When MgMoRh2 (space group P4/mmm) is calculated with r2SCAN, the interband ε2 at 0.5 eV is 24, the interband ε2 at 0.75 eV is 29, the interband ε2 at 1 eV is 37, the interband ε2 at 1.25 eV is 43, the interband ε2 at 1.5 eV is 38 and the interband ε2 at 2 eV is 28.

When TaZrMg (space group Cmme) is calculated with r2SCAN, the R at λ = 450 nm is 57 %, the R at λ = 550 nm is 61 %, the R at λ = 633 nm is 65 % and the R at λ = 650 nm is 65 %.